Q: What does r2SCAN give for a hafnium–zinc defect pair (Hf_In–Zn_Ga) in IGZO in No. 10 (cation-ordered structure, lowest-energy configuration for each charge state) (remark: not checked against measurements)?
A: The P_min (q = 0), lowest principal value of the elastic dipole tensor Pij (P > 0 for expansion) is 0.6 eV, the intermediate eigenvalue of the elastic dipole tensor in charge state 0 (positive for lattice expansion) is 1.3 eV and the largest eigenvalue of the defect force-dipole tensor at charge 0 (positive when the defect expands the lattice) is 2.1 eV.

Q: What does PBE0-D3(BJ) on r2SCAN+rVV10 geometries give for the reaction La-O + H2O → La-OH + H-O of one molecule with one La-O bond in vitreous LaAlO3 (attack on the La of one LaO6 unit, at a 2.22 Å bond selected for a low-lying TS and product, leaving O shared by 3 La at 118° and 127° to that bond) (remark: a learned potential made the glass; the molecule falls apart with no barrier; the attacked bond doesn't fully break)?
A: The computed Eg(Γ) of the product cell is 6.17 eV.

Task: estimate the harmonic transition-state theory on r2SCAN+rVV10//rev-vdW-DF2 result for the surface reaction SiHCH3_ads → CH3_ads + SiH_ads on tetragonal MoSi2(112), Si termination (remark: the same calculation in rev-vdW-DF2 missed its lab check on barriers).
Answer: log10(k1/s⁻¹), forward step, T = 200 °C 1.6, log10(k1/s⁻¹), forward step, T = 300 °C 3.5 and log10(k1/s⁻¹), forward step, T = 400 °C 4.9

Task: estimate the PBEsol result for lutetium-doped wurtzite Al0.75Sc0.25N (12.5% of cation sites) (fully relaxed, single Al30Sc12Lu6N48 SQS) (remark: not checked against measurements).
Answer: a-axis lattice constant 3.315 angstrom and c-axis lattice parameter 4.982 angstrom